With HSE06, we obtain for the (0001) surface of C40 CrSi2 in P6222 (12.6 Å film) an E_vac − E_VBM of 4.23 eV.

Calculations on a (11-20) slab of NaIrS2 (sodium iridium sulfide) in P-3m1 (d_slab = 7.3 Å) with SCAN+rVV10 yield an E_vac − E_VBM of 4.68 eV.

With PBEsol, we obtain for the (100) surface of TlGaSe2 in I4/mcm (8.0 Å film) an E_vac − E_VBM of 5.76 eV.

With r2SCAN, we obtain for a (10-11) slab of tricalcium dinitride (Ca3N2) in P-3m1 (d_slab = 8.9 Å) an E_vac − E_VBM of 2.48 eV.

Calculations on an isolated sheet of HfTeSe4 with HISS yield an E_vac − E_VBM of 6.17 eV.

With HSE06+D3, we obtain for an isolated sheet of Bi2Sb2STe5 in P2/m (1L nanosheet) an E_vac − E_VBM of 5.45 eV.

With HSE06, we obtain for a (100) slab of Mg3ZnO4 (magnesium zinc oxide) in Imm2 (d_slab = 3.5 Å) an E_vac − E_VBM of 6.11 eV.

With r2SCAN, we obtain for an isolated sheet of Mg2MnI6 (magnesium manganese iodide) an E_vac − E_VBM of 6.33 eV.

Calculations on an isolated sheet of MgSn2O3 (magnesium tin oxide) in Pmmn (number of layers: 2) with r2SCAN+rVV10 yield an E_vac − E_VBM of 4.60 eV.

Calculations on a (100) slab of sodium iodate (NaIO3) in Pnma (d_slab = 6.4 Å) with LDA yield an E_vac − E_VBM of 6.95 eV.

With LDA, we obtain for S substituting for Cl (S_Cl) in a sheet of LiO2Cl (1/8 substitution) (remark: doubtful) an E_vac − E_VBM of 3.62 eV.

Calculations on a (11-20) slab of KIrSe2 (potassium iridium selenide) in R-3m (d_slab = 7.7 Å) with PBEsol yield an E_vac − E_VBM of 3.68 eV.

With rVV10, we obtain for an isolated sheet of HfZrSnSe6 (hafnium zirconium tin selenide) in R3 (1L nanosheet) an E_vac − E_VBM of 5.92 eV.

With PBEsol, we obtain for a (11-20) slab of NaLi2LaP2 (sodium lithium lanthanum phosphide) in P-3m1 (d_slab = 4.3 Å) an E_vac − E_VBM of 3.69 eV.

Calculations on a (010) slab of In3Ga2P5 (indium gallium phosphide) in Imm2 (d_slab = 10.1 Å) with PBEsol yield an E_vac − E_VBM of 5.04 eV.

With r2SCAN, we obtain for the (010) surface of Cd4HgSeTe4 in Cm (6.8 Å film) an E_vac − E_VBM of 5.47 eV.

With PBEsol, we obtain for a (0001) slab of YBiO3 (yttrium bismuth oxide) in R-3 (d_slab = 14.8 Å) an E_vac − E_VBM of 6.20 eV.

With PBEsol, we obtain for GaAl3As3Sb (11-20) in P3m1 (d_slab = 8.2 Å) an E_vac − E_VBM of 5.21 eV.

With HSE06, we obtain for a (101) slab of zirconium orthogermanate (ZrGeO4) in I41/a (d_slab = 13.3 Å) an E_vac − E_VBM of 7.16 eV.

With PBEsol, we obtain for B8 magnesium telluride (11-20) (d_slab = 6.3 Å) an E_vac − E_VBM of 5.39 eV.

Calculations on a (010) slab of InAl2As3 (indium aluminum arsenide) in Cc (d_slab = 6.2 Å) with r2SCAN+D4 yield an E_vac − E_VBM of 5.42 eV.

With HSE06, we obtain for a (010) slab of InCdBr3 (indium cadmium bromide) in Pnma (d_slab = 8.1 Å) an E_vac − E_VBM of 6.43 eV.

Calculations on an isolated sheet of CdCl2-type cadmium dibromide (1L nanosheet) with r2SCAN+D3(BJ) yield an E_vac − E_VBM of 7.60 eV.

Calculations on a (11-20) slab of InAlO3 (indium aluminum oxide) in R3c (d_slab = 7.7 Å) with PBEsol yield an E_vac − E_VBM of 6.62 eV.

With HSE06, we obtain for the (100) surface of RbNa2TaSe4 in I-42m (3.8 Å film) an E_vac − E_VBM of 5.96 eV.

Calculations on an isolated sheet of PbZnTe2 (lead zinc telluride) in P3m1 (number of layers: 2) with HSE06+D3 (remark: doubtful) yield an E_vac − E_VBM of 5.59 eV.

Calculations on the (010) surface of InAl4As2Sb3 in Cm (4.3 Å film) with HSE12 yield an E_vac − E_VBM of 5.78 eV.

Calculations on a sheet of HfTi2Se6 in P-31m (2 layers) with r2SCAN+rVV10 yield an E_vac − E_VBM of 5.48 eV.

With HLE16, we obtain for a (010) slab of RbKSe5 (rubidium potassium selenide) in Cm (d_slab = 12.6 Å) (remark: doubtful: the cells may differ in a second way, such as a distortion that only some of them made, so their differences needn't come from the stated change) an E_vac − E_VBM of 5.54 eV.

With PBEsol, we obtain for a (110) thin film of magnesium metagermanate (MgGeO3) (~8 Å thick, outermost O replaced by S) an E_vac − E_VBM of 5.89 eV.

With HSE06, we obtain for a (110) slab of Rb2KCoH6 (rubidium potassium cobalt hydride) in Fm-3m (d_slab = 11.7 Å) an E_vac − E_VBM of 4.38 eV.

Calculations on RbScGeBr6 (11-20) in P312 (d_slab = 7.0 Å) with PBEsol yield an E_vac − E_VBM of 6.55 eV.